{"compound": "a Si vacancy near the interface of HfO2 on Si(001)", "system": "1.6 Å into the Si from interface 2, the lower (001) face of Si against HfO2, at a site bonded to 4 Si", "method": "HSE06", "remark": "one site in one model; a charge may be bound only by the small cell; this method missed its lab check", "isotropic HFCC (29Si) of the atom with the largest spin population, charge state -1 [MHz]": -280.8}
{"compound": "near-interface V_Si in the ZrO2/SiO2/Si(001) gate stack", "system": "site coordinated to 4 Si in the Si layer, 7.2 Å below its upper (001) interface with SiO2 (interface 1)", "method": "HSE06", "remark": "one site in one model; this method missed its lab check", "isotropic HFCC (29Si) of the atom with the largest spin population, charge state +1 [MHz]": -297.1}
{"compound": "O vacancy near the SiO2/Si0.75Ge0.25(110) interface, with Si0.75Ge0.25 strained to Si", "system": "at a depth of 2.6 Å in amorphous SiO2 from interface 2, 2-fold coordinated by Si", "method": "HSE06", "remark": "one site in one model; the carrier is trapped on other atoms nearby; its rebonding leaves an atom further out short of a bond; this method missed its lab check", "isotropic HFCC (29Si) of the atom with the largest spin population, charge state +1 [MHz]": -279.3}